reaction Mo(PhEt)2(g) + 16 H2O(g) → Mo(s) + 16 CO(g) + 26 H2(g), PhEt: ethylbenzene
functional: ωB97M(2) with measured sublimation enthalpies
remark: the same calculation in ωB97M-V missed its lab check
ΔHr at 298 K: 20.18 eV

the reaction Ru(C6H6)(chd)(g) + 1/3 O3(g) → Ru(s) + 2 C6H6(g) + H2O(g), chd: 1,3-cyclohexadiene
functional: CCSD(T) with measured sublimation enthalpies
ΔHr at 298 K: -3.86 eV

reaction Rh(C2H4)2(acac)(g) + 23/4 O2(g) → Rh(s) + 2 C2H4(g) + 5 CO2(g) + 7/2 H2O(g), acac: acetylacetonate
functional: CCSD(T) with measured sublimation enthalpies
ΔHr at 298 K: -25.65 eV

reaction Ir(acac)3(g) + 69/2 O3(g) → Ir(s) + 15 CO2(g) + 69/2 O2(g) + 21/2 H2O(g), acac: acetylacetonate
functional: ωB97M-V with measured sublimation enthalpies
remark: this method missed its lab check
ΔHr at 298 K: -139.85 eV

net deposition reaction Ta(CH3)3Cl2 (g) + 9⁄4 SiH3CH3 (g) -> TaSi2 (s) + 1⁄4 SiCl2 (g) + 21⁄4 CH4 (g) + 3⁄2 HCl (g)
functional: CCSD(T) with measured sublimation enthalpies and rev-vdW-DF2's formation energy of the solid
ΔHr at 298 K: -3.40 eV

net deposition reaction TiI4 (g) + 4⁄3 SiH3N(CH3)2 (g) -> TiSi (s) + 1⁄3 SiI4 (g) + 4⁄3 HN(CH3)2 (g) + 8⁄3 HI (g)
functional: ωB97M(2) with measured sublimation enthalpies and rev-vdW-DF2's formation energy of the solid
remark: the same calculation in ωB97M-V missed its lab check
ΔHr at 298 K: 2.01 eV

net deposition reaction MoCl4 (g) + 12 SiHCl3 (g) -> MoSi2 (s) + 10 SiCl4 (g) + 6 H2 (g)
functional: ωB97M(2) with measured sublimation enthalpies and rev-vdW-DF2's formation energy of the solid
remark: the same calculation in ωB97M-V missed its lab check
ΔHr at 298 K: -4.85 eV

reaction Ni(CO)4(g) + SiH3CH3(g) → NiSi(s) + 4 CO(g) + H2(g) + CH4(g)
functional: ωB97M-V with measured sublimation enthalpies and rev-vdW-DF2's formation energy of the solid
remark: this method missed its lab check
ΔHr at 298 K: -0.60 eV

reaction IrCp(CO)2(g) + Al(CH3)3(g) + H2(g) → IrAl(s) + CpH(g) + 1/3 C2H2(g) + 2 CO(g) + 7/3 CH4(g)
functional: ωB97M(2) with measured sublimation enthalpies and rev-vdW-DF2's formation energy of the solid
remark: the same calculation in ωB97M-V missed its lab check
ΔHr at 298 K: -0.65 eV

the reaction Cu(acac)2(g) + 4 Al(C2H5)3(g) → CuAl2(s) + 2 Al(C2H5)2(acac)(g) + 8 C2H4(g) + 4 H2(g), acac: acetylacetonate
functional: ωB97M(2) with measured sublimation enthalpies and rev-vdW-DF2's formation energy of the solid
remark: the same calculation in ωB97M-V missed its lab check
ΔHr at 298 K: 0.90 eV

reaction 3 IrCl(CO)3(g) + 13/6 Si3H8(g) → Ir3Si5(s) + 3/2 SiCl2(g) + 9 CO(g) + 26/3 H2(g)
functional: CCSD(T) with measured sublimation enthalpies and rev-vdW-DF2's formation energy of the solid
ΔHr at 298 K: -2.98 eV